Computed values

Q: What does ωB97M-V/SMD//B3LYP-D4 give for Si-Si bond cleavage in Si(OH)3-SiH(SiH3)2 (a cluster model of silicon) by OH⁻ in aqueous solution (3 extra explicit H2O, [etchant] = 1 M, associative pathway) (remark: this method missed its lab check; in ωB97M-V/SMD it lies below a neighboring minimum, so is no barrier from that side)?
A: The ΔG(separated reactants → TS2) for Si–Si bond cleavage at 25 °C is 5.5 kJ mol⁻¹.

Task: estimate the r²SCAN-D4/SMD//B3LYP-D4 result for the aqueous cleavage of the Si-Br bond of Si(SiH3)3-Br (a cluster model of silicon after a halogen's etch) by HF (1 further explicit water, etchant at 1 mol/L, associative path) (remark: this method missed its lab check; no saddle was found, so a constrained structure stands in for it; in ωB97M-V/SMD it lies below a neighboring minimum, so is no barrier from that side).
Answer: Gibbs free energy of TS2 (Si–Br bond cleavage) relative to the separated reactants at 25 °C 32.8 kJ mol⁻¹

Task: estimate the LC-ωPBE-D3(BJ)/SMD//B3LYP-D4 result for the aqueous cleavage of the In-P bond of In(OH)2(H2O)-PH2 (a cluster model of InP) by water (3 further explicit waters, in pure water, hydrolysis) (remark: this method missed its lab check; no saddle was found, so a constrained structure stands in for it; includes the metal's uptake of water; the metal may hold too few waters).
Answer: Gibbs free energy of TS2 (In–P bond cleavage) relative to the separated reactants at 25 °C 28.9 kJ mol⁻¹

Q: What does r²SCAN-D4/SMD//B3LYP-D4 give for the Ge–Si bond oxidation reaction between Ge(OH)3-SiH3 (cluster representation of SiGe) and the aqueous H2O2/HF system (+3 explicit H2O, [preassociated etchant] = 1 M, stepwise oxidation) (remark: this method missed its lab check; no saddle was found, so a constrained structure stands in for it)?
A: The Gibbs free energy of TS2 (Ge–Si bond cleavage) relative to the separated reactants at 25 °C is 26.5 kJ mol⁻¹.